Computed values

According to LDA, a Ru-on-Y substitution in yttrium hexaboride [Pm-3m] (1 in 8) has a density of states within about 0.4 eV of the Fermi level of 0.123 states/eV per atom. At the GGA-PBEsol level, a Sn-on-Ti substitution (site 4 of 4) in NbTi4HfN6 [Pm] (1 in 8) shows a density of states within about 0.4 eV of the Fermi level of 0.397 states/eV per atom.